Simulation summary

amorphous Ga-Zn oxide (Ga:Zn = 2:1), Ga atom (bonded to 4 O at 1.80 to 1.88 Å) (the lower in coupling of 2 such), defect-free, quenched sample 4
functional: LAK on r2SCAN geometries
remark: such values missed their lab check; a learned potential made the glass
C_Q(⁷¹Ga): -10.6 MHz

unpassivated (110) face of rutile-structured TiO2, ordered monolayer of the carboxylic acid C19H38O2 (R-COOH → RCOO* + H*, R = octadecyl, H* on a surface anion)
functional: rev-vdW-DF2
remark: not checked against measurements; sensitive to the slab's thickness; a small difference, which magnifies errors; at one density or more, not every molecule is bonded to the surface; at one density or more, protons moved, so the layer isn't quite the equation's product
incremental reaction energy per added molecule (3.49 → 5.23 nm⁻², negative if exothermic): -2.4 eV

rutile GeO2 (P42/mnm) with H on 3.12% of the O sites (2.2×10²¹ cm⁻³), periodic array of neutral dopants, at the undoped r2SCAN lattice, no spin-orbit coupling
functional: HSE06 on r2SCAN geometries
remark: this method missed its lab check; the band is ill-defined, so it's taken as rigid; dopant states pin the Fermi level, so the carrier count is an estimate
Fermi level position above the VBM: 5.029 eV
energy upshift ΔE of the fundamental absorption edge: 1.479 eV

ferroelectric orthorhombic HfO2, La–Ta complex (LaHf–TaHf), charge -1, spin 1/2, about C1 symmetry, nucleus: O with 1 Ta at 1.94 Å, 1 Hf at 2.05 Å and 1 La at 2.41 Å, 1.94 Å from the atom with the most spin
functional: r2SCAN on HSE06 geometries
remark: the electron may be partly the host's own; in a test radical the isotropic part was over 25% off the all-electron value
¹⁷O isotropic hyperfine coupling constant: 0.43 MHz
uniaxial hyperfine constant b of the oxygen-17 nucleus (A∥ = a + 2b): -2.96 MHz